DFT results

When CaNbB4 in P6/mmm is calculated with PBEsol, the volume is 10.3 Å^3/atom.